First-principles data

At the RPBE at r2SCAN's lattice level, an aluminum-on-silicon substitution paired with a tin-on-silicon substitution in alpha-quartz silicon dioxide (charge 0, C1 symmetry, local vibrational mode: the only one, mostly of atoms other than the defect's Al, in a phonon gap) (remark: its lab check passed, but had no case like this) shows a wave number within the harmonic approximation of 978 cm^-1.
According to rev-vdW-DF2, the dissociation of adsorbed SiHCl3 into adsorbed SiCl3 and adsorbed H on the Si-terminated (011) surface of PtSi (b < a < c setting) precovered with 15.8 Si per nm² (1.58 nm² cell) (remark: this method missed its lab check on clean surfaces' barriers; the saddle has no imaginary mode on a rigid slab; the search may have missed a lower arrangement of the layer) has an energy barrier for the surface reaction from the adsorbed initial state of 0.66 eV and a transition-state energy referenced to the vapor-phase reactant of 0.23 eV.
According to r2SCAN+rVV10//rev-vdW-DF2, RhF6* → RhF5* + F* on Si-terminated RhSi(011) (MnP type, b < a < c) with 7.6 I nm⁻² preadsorbed (1.58 nm² cell) (remark: the same calculation in rev-vdW-DF2 missed its lab check on clean surfaces' barriers; the layer rearranges into a higher form than its reference, and a lower one may exist; any barrier to entering the layer is left out) has a transition-state energy referenced to the vapor-phase reactant of -4.47 eV.
According to HSE06 on r2SCAN geometries, an O atom (bonded to 2 In and 1 Ga at 1.83 to 2.17 Å) in amorphous InGaO_x (In/Ga = 1/1) (defect-free, quenched sample 6) (remark: such values missed their lab check; a learned potential made the glass) has a C_Q(¹⁷O) of 5.37 MHz.
According to r2SCAN on r2SCAN+rVV10 geometries, a C atom (in C9H21O3Ti; bonded to 3 H and C; one of 6 alike) of the adsorbed product of the step Ti(OiPr)4 → Ti(OiPr)3* + OiPr* on bare TiN(100) surface (coverage 0.86 per nm²) (remark: not fully relaxed in its magnetic state; the product may have lower forms; the hole is probably overscreened in this small cell) has a q_Bader(C) with the core hole (hole charge included) of -1.14 e and a change in adsorbate Bader electron population from the ground state to the core-hole state (overestimates electron transfer) of 0.68.
According to HSE06 on r2SCAN geometries, an O atom (bonded to 2 In and 1 Ga; to 3 In and 1 Ga without the defect; 2.49 Å from the defect) at an O vacancy with one H 2.8 Å away (charge -1; as H on metal; the missing O was bonded to 1 In, 1 Ga and 2 Zn; the metals nearest to the vacant site are Ga at 1.5 Å, In at 1.8 Å, Zn at 2.7 Å, Zn at 2.9 Å and Zn at 3.0 Å) in amorphous 3:1:2 indium-gallium-zinc oxide (remark: such values missed their lab check; a learned potential made the glass; it may ionize in a larger cell; metals trap two of the electrons, and in HSE06 such forms are almost never as stable as charge +1) has a C_Q(¹⁷O) of -3.30 MHz.
According to HSE06 hybrid DFT, an O vacancy near the interface of amorphous ZrO2 on amorphous SiO2 (1.4 Å into the amorphous SiO2 from interface 2, at a site bonded to 2 Si + 1 Zr) (remark: one site in one model; this method missed its lab check) has a one third of the trace of the 29Si hyperfine tensor A, atom with the most spin, charge state +1 of -624.0 MHz.
According to HISS, H_i near the interface of Al0.5Ga0.5N grown pseudomorphically on GaN(0001) (6.3 Å into the Al0.5Ga0.5N from interface 1, the Ga face, (0001), of GaN against Al0.5Ga0.5N, bonded to 1 Ga + 1 N at charge +1, bonded to 2 Al + 1 Ga at charge -1) (remark: one site in one model; shallow levels aren't counted; its depth differs with its charge) has a charge state with minimum formation energy at the GaN VBM of 1 e and a stable charge q at the GaN conduction-band edge Fermi level position of -1 e.
According to PBEsol on HSE06 geometries, a gallium-on-magnesium substitution paired with a gallium-on-magnesium substitution in magnesia (charge -1, spin 1/2, about C2h symmetry, nucleus: Mg with 6 O at 2.07 to 2.12 Å, 4.23 Å from the atom with the most spin, mean of 2 alike) (remark: this charge is never the stable one) has a ²⁵Mg quadrupolar coupling constant CQ of -1.87 MHz and a Voronoi spin population of the atom of 0.004 electrons.
At the r2SCAN with half a core hole level, an O atom (neighbours Ga at 1.85 Å (which has 4 O), Ga at 1.87 Å (4 O), In at 2.13 Å (5 O)) in amorphous In-Ga-Zn oxide (In:Ga:Zn = 1:3:2) (defect-free, quenched sample 7, 1 eV broadening, energy scale calibrated to ZnO's measured peak) (remark: not checked against measurements; a learned potential made the glass) shows an O K-edge absorption cross section at the 1st of 4 peaks of 0.91 Mb, a X-ray absorption cross-section σ at the 2nd of 4 O K-edge peaks of 0.98 Mb, an oxygen K-edge X-ray absorption cross section at peak 3 of 4 of 1.36 Mb and an O K-edge XAS peak cross-section (peak 4 of 4) of 0.54 Mb.
At the HSE06 hybrid DFT level, Mn on Ga's site next to interstitial F in wurtzite GaN (P63mc) (charge +2, spin 1/2, about Cs symmetry, nucleus: Ga with 4 N at 1.93 to 1.99 Å, 3.19 Å from the atom with the most spin, mean of 2 alike) (remark: may be spin-contaminated) shows a Voronoi spin population of the atom of 0.009 electrons, a Ns↑ − Ns↓ in the atom's PAW sphere of 0.003 electrons and a local p-channel spin population (PAW-sphere projection) of 0.006 electrons.
According to HSE06 on r2SCAN+rVV10 geometries, La-substituted polar orthorhombic Hf0.75Zr0.25O2 with La on 6.25% of cation sites and 1.56% of the O sites vacant to compensate it (stress-free, one quasi-random Hf23Zr7La2O63 cell) (remark: not checked against measurements) has a calculated VBM–CBM gap (counting any defect levels) of 5.07 eV.
At the optB88-vdW//rev-vdW-DF2 level, the reaction 3/2 HfSi(s) + SiH3Cl(g) → 5/4 HfSi2(s) + 1/4 HfCl4(g) + 3/2 H2(g) (remark: this method missed its lab check, putting depositions too far uphill) shows a ΔE_elec of reaction of -0.47 eV, a thermodynamic driving force as ΔG of reaction at 200 °C, each gas at 1 bar of -0.85 eV, a thermodynamic driving force as ΔG of reaction at 300 °C, each gas at 1 bar of -0.91 eV and a thermodynamic driving force as ΔG of reaction at 400 °C, each gas at 1 bar of -0.99 eV.
At the B3LYP-D4/C-PCM level, the first intermediate in the aqueous cleavage of the Ge-Ge bond of GeH(GeH3)(OH)-GeH3 (a cluster model of germanium) by HF with H3O⁺ (3 further explicit waters, etchant at 1 mol/L, its parts already together, associative path; at this point: adduct) shows a r(Ge–Ge_leaving) of 2.441 angstrom, a d(Ge–F) of the new bond of 1.916 angstrom and an angle between the newly bound group and the leaving group at the reaction center of 98 degrees.
At the HSE06-D3(BJ)//r2SCAN+rVV10 level, the reaction CH3* + H* → CH4(g) (recombinative desorption) at facing atoms of two dimer rows (Si-CH3 and Si-H) on otherwise passivated Si(001)-(2×1):H surface (2.36 nm² cell) (remark: r2SCAN+rVV10 missed its lab check on barriers) shows an activation energy of 3.01 eV and a ΔE‡_rev (adsorbed products → TS) of 1.04 eV.
According to r2SCAN+rVV10, rearranged OH-terminated amorphous Ta2O5 after adsorption of 1.6 HCl/nm² (1.27 nm² cell) (remark: one patch of a glass that a learned potential made; the starting surface has a lower form) has a mean Bader charge of added Cl bonded to 1 Ta of -0.65 e and an average Cl–Ta distance for added Cl with 1 bonded Ta neighbours of 2.405 angstrom.
At the HSE06 hybrid DFT level, a Ga dangling bond (backed by three N) with added F near the interface of SiO2 on the polar faces of Al0.25Ga0.75N (0.6 Å into the Al0.25Ga0.75N from interface 1, the metal face, (0001), of Al0.25Ga0.75N against SiO2) (remark: one site in one model; the site was built around H, so may be tight; a lower structure may be missing; the passivant also bonds to other atoms; not checked against measurements) shows a binding energy of F relative to an interstitial F 4.8 Å into the Al0.25Ga0.75N, EF at the VBM of Al0.25Ga0.75N (positive = bound) of 3.32 eV.
At the HSE06 ΔSCF on r2SCAN geometries level, a hydroxyl's O at interstitial H (charge +1) in InGaZnO4 in the amorphous phase (remark: a learned potential made the glass; without the cell's charged background, about 0.2 eV higher per unit of positive charge; some sites aren't minima in HSE06; some sites include a lasting rearrangement of the glass) shows an O 1s core-level binding energy shift relative to the O average in the defect-free film, averaged over the 7 sites bonded to 2 In and 1 Ga of 1.65 eV and an O 1s core-level binding energy shift relative to the O average in the defect-free film, averaged over the 9 sites bonded to 1 In and 1 Ga of 1.18 eV.
At the PBE0-D3(BJ)//ωB97X-D3(BJ) level, gaseous TeCl(NEt2) (name: chloro(diethylamido)tellurium) (remark: not checked against measurements; the ion is at best metastable) shows an IP_ad of 7.50 eV.
At the r2SCAN with half a core hole level, an O atom (neighbours Ga at 1.80 Å (which has 4 O), Ga at 1.81 Å (4 O); 3.35 Å from the defect) at an O vacancy (charge 0; the missing O was bonded to 3 Ga; nearest metals Ga at 1.5 Å, Ga at 1.7 Å, Ga at 2.4 Å, Ga at 3.1 Å and Ga at 3.4 Å) in amorphous GaZnO_x (Ga/Zn = 5/1) (1 eV broadening, energy scale calibrated to ZnO's measured peak) (remark: such values missed their lab check; a learned potential made the glass) shows an O K-edge XANES onset energy at σ = 0.25 Mb of 531.93 eV, an O K-edge XAS intensity-weighted average energy (IWAE, 528–548 eV) of 538.60 eV, an O K-edge XANES peak energy (peak 1 of 2) of 535.8 eV and an O K-edge absorption peak energy (2nd of 2 peaks) of 538.1 eV.
At the LAK on r2SCAN geometries level, wurtzite CdS (P63mc) with Br on 6.25% of the S sites (1.2×10²¹ cm⁻³) (periodic array of neutral dopants, at the undoped r2SCAN+rVV10 lattice, no spin-orbit coupling) (remark: not checked against measurements) shows a relative band velocity at EF (doped/undoped, with the dopant-array band-folding correction) of 0.98, a band-unfolding weight on the Fermi surface of 96 %, a projection of the band onto Br atoms at the Fermi surface of 3.2 % and a projected weight of the undoped band on the atom to be replaced, at the Fermi surface of 3.3 %.
According to HSE06 hybrid DFT, an osmium-on-zirconium substitution in baddeleyite (zirconium dioxide) (charge +3, spin 1/2, about C1 symmetry, nucleus: O with 1 Os at 1.94 Å and 3 Zr at 2.25 to 2.41 Å, 1.94 Å from the atom with the most spin) has a local p-channel spin population (PAW-sphere projection) of 0.032 electrons.
According to r2SCAN meta-GGA, a Zn atom (bonded to 4 O; 3.36 Å from the defect) at an O vacancy holding one H (charge +1; as H on metal; the missing O was bonded to 4 Zn; nearest metals Zn at 1.9 Å, Zn at 2.0 Å, Zn at 2.1 Å, Zn at 2.7 Å and Zn at 3.4 Å) in amorphous InZnO_x (In/Zn = 1/3) (remark: not checked against measurements; a learned potential made the glass; without the cell's charged background, about 0.2 eV higher per unit of positive charge; with the core hole its sign may differ) has a Zn 1s XPS binding energy shift (initial-state approximation) referenced to the mean of all Zn sites in the defect-free film of 0.45 eV and a ΔEB(Zn 1s, initial state) with respect to the same site in the defect-free cell of 0.12 eV.
At the HSE06 hybrid DFT level, a chromium-on-lanthanum substitution in hexagonal lanthana (P-3m1) (net spin 1 μB at charge +4 and 0 μB at charge +3) (remark: an unsure charge correction; such values missed their lab check) shows an accepting-mode phonon energy ħΩ for charge state +4, along the +4/+3 configuration coordinate of 22 meV, a Franck–Condon energy EFC in final charge state +3, from the ground-state geometry of initial charge state +4 of 1.11 eV, a SHR in charge state +3, from the geometry of charge state +4 of 37, an accepting-mode phonon energy ħΩ for charge state +3, along the +4/+3 configuration coordinate of 25 meV and a full width at half maximum of the emission band at 0 K for electron capture at charge +4 of 0.45 eV.
According to r2SCAN+rVV10, SiMe4 adsorbed on hydroxylated β-Ga2O3(010), with 5.8 terminal OH and 5.8 bridging OH per nm² (coverage 0.73 per nm², intact) has a smallest interatomic distance between non-bonded adsorbate H and surface Ga atoms of 2.78 angstrom.
According to HSE06-D3//r2SCAN+rVV10, NF3 adsorbed on fluorinated bixbyite Y2O3(111) with 3.1 bridging F per nm² (coverage 0.52 per nm², reacted: split into NO (with O from the surface, on O and Y) and 3 × F (on Y), 3 F-N bonds opened) (remark: not checked against measurements; other products may be lower) has an adsorption energy of the reacted state relative to the gas-phase molecule (negative if exothermic) of -6.74 eV.
According to ωB97X-D3(BJ), the gas-phase addition Mo((CH3)3CN)2Cl2 + HI → Mo((CH3)3CNH)((CH3)3CN)Cl2I has an entropy of activation at 298 K and 1 bar (singlet pathway, from separated reactants) of -149.5 J/(mol K) and a ΔE_ZPE (singlet TS minus separated reactants) of -0.2 kJ/mol.
According to PBEsol on r2SCAN geometries, vacancy-mediated antimony diffusion in AlOs (Pm-3m) (on Al's site, paired with a vacancy of Al, rich limits set by the pure elements or spontaneous vacancies, ignoring other compounds) (remark: the same calculation in r2SCAN missed its lab check; an upper bound; diffusion in real samples may be far faster) has an Ea for diffusion, equilibrium cv, Os-rich of 5.89 eV and an Ea for diffusion, equilibrium cv, Al-rich of 6.59 eV.
At the HSE06 on r2SCAN geometries level, an O atom (bonded to 2 In and 2 Zn; 3.29 Å from the defect) at an O vacancy (charge 0; the missing O was bonded to 2 In, 1 Ga and 1 Zn; nearest metals Ga at 1.6 Å, In at 1.9 Å, Zn at 2.3 Å, In at 2.7 Å and Ga at 3.0 Å) in amorphous In-Ga-Zn oxide (In:Ga:Zn = 1:1:2) (remark: such values missed their lab check; a learned potential made the glass; includes a lasting rearrangement of the glass) shows a C_Q(¹⁷O) of 1.67 MHz.
At the r2SCAN meta-GGA level, hydrogen interstitial defect in a-In-Al-O, In/Al = 2/1 (charge -1, with H bonded to In at 1.78 Å, Al at 2.02 Å, In at 2.23 Å, and 2.26 Å from the nearest O) (remark: a learned potential made the glass; this method's wavenumbers just missed their lab check) shows a wavenumber of the stiffest harmonic H mode of 1667 cm^-1 and a H Bader charge of -0.52 e.
According to DD-RSH-CAM, argon in an interstitial position in stibnite (antimony sulfide) (remark: this charge state isn't settled) has a nearest-neighbour distance dNN of Ar (neighbour: S), charge 0 of 2.93 angstrom and a nearest-neighbour distance dNN of Ar (neighbour: S), charge -2 of 2.96 angstrom.
According to optB86b-vdW on r2SCAN geometries, Cr migration by the vacancy mechanism in RhAl (Pm-3m) (on Al's site, paired with a vacancy of Al) (remark: the same calculation in r2SCAN missed its lab check) has an extrinsic diffusion activation energy (fixed vacancy concentration) of 2.88 eV.